DFT results

1. Cd2Zn2S3Se [No. 42], neutral S vacancy (site 2 of 2), 32-atom supercell: DD-RSH-CAM calculated largest eigenvalue gap in the neighborhood of the Fermi level 2.352 eV, calculated occupied-unoccupied gap 2.352 eV
2. ZnSiO3 [Pnc2], Mg substituting for Zn, 1 in 8: DD-r2SCANH calculated largest eigenvalue gap in the neighborhood of the Fermi level 6.312 eV, calculated occupied-unoccupied gap 6.312 eV
3. Pb3Cd3S5Se [No. 1], neutral S vacancy (site 1 of 5), 24-atom supercell: hybrid DFT (HSE06) calculated largest eigenvalue gap in the neighborhood of the Fermi level 0.771 eV, calculated occupied-unoccupied gap 0.606 eV
4. CsRbHgTe [No. 216]: DD-RSH-CAM calculated largest eigenvalue gap in the neighborhood of the Fermi level 2.879 eV, calculated occupied-unoccupied gap 2.879 eV